We ran HSE on the (110) tetragonal Ba4CaZn surface in P4/mmm, #123 (d_slab = 8.7 Å) (remark: doubtful: it includes the strain energy of another functional's geometry) and found that its surface energy is 0.32 J/m2.
We ran sX-LDA on the (010) monoclinic InGa2P2Sb surface in Cm, #8 (d_slab = 8.2 Å) (remark: doubtful: it includes the strain energy of another functional's geometry) and found that its surface energy is 0.72 J/m2.
We ran r²SCAN+D3(BJ)-ATM on the (010) orthorhombic RbAgH2Br4 surface in I222, #23 (d_slab = 4.0 Å) and found that its surface energy is 0.15 J/m2.
When the (010) orthorhombic BiInSe3 surface in Pnma, #62 (d_slab = 4.1 Å) is calculated with r²SCAN, the surface energy is 0.20 J/m2.
When the (11-20) rhombohedral CoNi3 surface in R-3m, #166 (d_slab = 4.9 Å) is calculated with EAM (force field), the surface energy is 2.11 J/m2.
We ran WC on the (110) tetragonal Ti2TaSn surface in P4/mmm, #123 (d_slab = 9.6 Å) (remark: doubtful: it includes the strain energy of another functional's geometry) and found that its surface energy is 1.81 J/m2.
When the (11-20) rhombohedral WSiC2 surface in R3m, #160 (d_slab = 4.6 Å) is calculated with GGA-PBEsol, the surface energy is 2.16 J/m2.
We ran r²SCAN+rVV10 on the (001) cubic NaCrF6 surface in Fm-3m, #225 (d_slab = 4.1 Å) (remark: doubtful: the reference from which the result counts may be unsound) and found that its surface energy is 0.09 J/m2.
We ran r²SCAN on the (010) orthorhombic Pd3Cu2In surface in Cmmm, #65 (d_slab = 18.5 Å) and found that its surface energy is 1.29 J/m2.
When the (010) monoclinic Y3Ru2Ge4 surface in C2/m, #12 (d_slab = 6.4 Å) is calculated with r²SCAN, the surface energy is 1.56 J/m2.
When the (10-10) hexagonal WRh5 surface in P-62m, #189 (d_slab = 12.2 Å) is calculated with r²SCAN+D3(BJ)-ATM+SOC (remark: doubtful: it includes the strain energy of another functional's geometry), the surface energy is 3.08 J/m2.
We ran HISS+SOC on the (100) surface of CaLa2Pt2 in P4/mbm (11.9 Å film) (remark: doubtful: it includes the strain energy of another functional's geometry) and found that its surface energy is 0.93 J/m2.